Computed values

PBEsol predicts that Si3GeN4SeO (space group P1, no. 1) has an average electron effective mass of 0.68 m_e.
LAK gives Sr2HfRuO6 (space group P4/mcc, no. 124) (remark: doubtful: it includes the strain energy of another functional's geometry) an energy difference ΔE with respect to the I4/m ordered configuration of 49.91 meV/atom.
revPBE predicts that Ba2SrTi3O9 (space group P4mm) (-2.4% biaxial strain in the (001) plane, other dimensions held) has a harmonic mean of the directional hole effective masses of 1.323 m_e, a total energy per atom referenced to zero strain of 18.18 meV/atom and an average in-plane stress (tensile positive) of -9.768 GPa.
r2SCAN gives Zn3TlPAs2 (space group P-6m2) (+0.5% biaxial strain in the (0001) plane) a length of lattice vector a of 3.972 Å, a cell length c of 11.17 Å, a density of 6.327 g/cc, an average nearest-neighbor distance ⟨d_NN⟩ of 2.509 Å, a distance from phosphorus to the closest atom in its first coordination shell of 2.293 Å and a longest P bond length in the first coordination shell of 2.409 Å.
PET-OMat-S (machine-learned potential) gives Fe3CoPdAu (space group Amm2, no. 38) a lowest optical-branch frequency at the BZ center (negative for an imaginary mode) of 101.7 1/cm.
PBEsol gives Au3Ag (space group Pm-3m, no. 221) (constrained to the Au3Zn lattice) (remark: doubtful) an electronic density of states near the Fermi level (within about 0.2 eV) of 0.253 states/eV per atom and a mean Fermi velocity ⟨v_F⟩ of 10.05 10⁵ m/s.
PBE gives CsSn (space group Cmcm, no. 63) (remark: doubtful: it includes the strain energy of another functional's geometry) a formation energy from the elements of -0.20 eV/atom.
HSE03 gives PbZrO2Se (space group P4/mmm, no. 123) (at 5 GPa) a theoretical E_g (direct) of 1.330 eV.
PBE predicts that Ga2GeSiO7 (space group Cm) has a density of 4.634 g/cc, an average nearest-neighbor distance ⟨d_NN⟩ of 1.729 Å, a length of lattice vector a of 6.585 Å, a unit-cell parameter b of 8.118 Å, a cell length c of 4.996 Å and a conventional unit cell angle β of 109.1 °.
PW91 gives Ga (space group Cmce, no. 64) (uniaxial strain ε = -0.8% along [010]) an electronic density of states near the Fermi level (within about 0.2 eV) of 0.211 states/eV per atom.
PBE+D3 predicts that Au2O2Se (space group I4/mmm, no. 139) (remark: doubtful) has an electronic density of states near the Fermi level (within about 0.2 eV) of 0.886 states/eV per atom.
PBEsol predicts that NbMoO5 (space group Amm2, no. 38) (remark: doubtful) has an electronic density of states near the Fermi level (within about 0.2 eV) of 0.268 states/eV per atom.